When a TiTcP(11-21) slab (space group P-62m, No. 189) is calculated with RPBE, the dissociative adsorption barrier of gas-phase N₂ (RPBE) is 0.68 eV, the dissociation barrier of adsorbed N₂ (RPBE) is 0.91 eV, the RPBE transition-state energy for N₂ dissociation is 0.68 eV and the DFT-RPBE adsorption energy Ead of molecularly adsorbed N₂ is -0.23 eV.
We ran RPBE on a La₂Rh₂Ga(11-1) slab (space group C2/c, No. 15) (remark: on (11−1), nearest to La and Rh) and found that its dissociative adsorption barrier of gas-phase N₂ (RPBE) is 0.26 eV, its dissociation barrier of adsorbed N₂ (RPBE) is 0.99 eV and its RPBE transition-state energy for N₂ dissociation is 0.26 eV.
When a Th₂Rh₂In(201) slab (space group P4/mbm, No. 127) is calculated with RPBE, the dissociative adsorption barrier of gas-phase N₂ (RPBE) is 0.73 eV, the RPBE transition-state energy for N₂ dissociation is 0.73 eV and the E_ads(dissociated N₂, adjacent fragments, RPBE) is -0.17 eV.
When an ordered W₀.₈Mo₀.₂C(11-2) slab (space group C2, No. 5) is calculated with RPBE (remark: on the W4Mo side of (11−2), nearest to W), the dissociative adsorption barrier of gas-phase N₂ (RPBE) is 0.11 eV, the dissociation barrier of adsorbed N₂ (RPBE) is 1.05 eV, the RPBE transition-state energy for N₂ dissociation is 0.00 eV and the E_ads(dissociated N₂, adjacent fragments, RPBE) is -1.52 eV.